formula & case & theory & remark & oxygen-17 quadrupolar coupling C_Q [MHz] \\
\hline
reduced-density amorphous InGaZnO₄ (ρ = 5.53 g cm⁻³) & O atom (bonded to 1 In and 3 Zn at 1.92 to 2.13 Å), pristine structure from quench run 1 & LAK on r2SCAN geometries & such values missed their lab check; a learned potential made the glass & -3.17 \\